DFT results

Task: estimate the r2SCAN+U result for the (111) surface of NiMnSc2O6 in P21/c (ending in 3 O over 2 O).
Answer: surface energy 1.49 J/m2

Task: estimate the DFT-r2SCAN result for a (100)-oriented tetragonal MgCo2Si surface in P4/mmm, no. 123 (terminated by half a plane of MgSi, with 2 Co beneath).
Answer: outer atoms move out from slab middle (Mg) 0.03 Å and outer atoms move out from slab middle (Si) -0.14 Å

Task: estimate the r2SCAN+U result for the (110) surface of K2MnF4 in I4/mmm (ending in half a plane of F over K2MnF2).
Answer: outer atoms move out from slab middle (F) -0.37 Å

Task: estimate the r2SCAN+rVV10 result for a (112)-oriented mixed-valence perovskite CsAuI3 surface (I-terminated, with I and Cs2Au2I2 beneath, from the bulk band edges).
Answer: electron affinity 5.43 eV

Q: What does r2SCAN+rVV10 with HSE06 band edges give for F replacing Se in monoclinic ordered SiSe0.5S1.5 in Cm, no. 8 (growth conditions most conducive to defect formation)?
A: The formation energy with Fermi level at valence band top (charge +1) is 0.48 eV, the formation energy with Fermi level at valence band top (charge 0) is 1.77 eV and the formation energy with Fermi level at valence band top (charge -1) is 4.18 eV.

Q: What does DFT-r2SCAN give for the (101) surface of La3Pd5Si in Imma (ending in Pd over La)?
A: The work function is 2.86 eV.

Q: What does r2SCAN with HSE06 band edges give for La vacancy in BaLa2ZnO5 in I4/mcm (in the growth that favours it most) (remark: further charges may be stable)?
A: The formation energy with Fermi level at valence band top (charge +1) is 3.61 eV, the formation energy with Fermi level at valence band top (charge 0) is 4.25 eV, the formation energy with Fermi level at valence band top (charge -2) is 5.91 eV and the formation energy with Fermi level at valence band top (charge -3) is 7.04 eV.

Q: What does r2SCAN with HSE06 band edges give for Si vacancy in orthorhombic Ba2SiO4 in Pnma (in the growth that favours it most) (remark: further charges may be stable)?
A: The formation energy with Fermi level at valence band top (charge +3) is -1.42 eV, the formation energy with Fermi level at valence band top (charge +2) is -0.85 eV, the formation energy with Fermi level at valence band top (charge +1) is 0.93 eV, the formation energy with Fermi level at valence band top (charge 0) is 3.00 eV, the formation energy with Fermi level at valence band top (charge -1) is 5.85 eV and the formation energy with Fermi level at valence band top (charge -2) is 8.57 eV.

Task: estimate the r2SCAN with HSE06 band edges result for Al on Ge's site in BeGeP2 in I-42d.
Answer: transition level above valence band (0/-1) 0.06 eV and transition level below conduction band (0/-1) 1.56 eV

Q: What does DFT-r2SCAN give for the Ni–Sn antisite pair in L12 Ni3Sn (charge: 0)?
A: The energy to exchange two nearby atoms is 1.97 eV.

Task: estimate the DFT-r2SCAN result for a (111)-oriented cubic ordered Sn0.5Si0.5F3 surface in Fm-3m, no. 225 (terminated by half a plane of Sn, with 3 F beneath).
Answer: outer atoms move out from slab middle (Sn) -1.43 Å

Q: What does DFT-r2SCAN give for a (100)-oriented cubic CaPt4Au surface in F-43m, no. 216 (terminated by 2 Pt, with Ca beneath)?
A: The work function is 4.84 eV.